compound  symmetry  case  functional  remark  static dielectric constant ε0
monoclinic Ba2Cu2Cd2S5 (barium copper cadmium sulfide)  C2/m  -1% axial strain in the [001] direction  DFT (PBEsol)  doubtful  16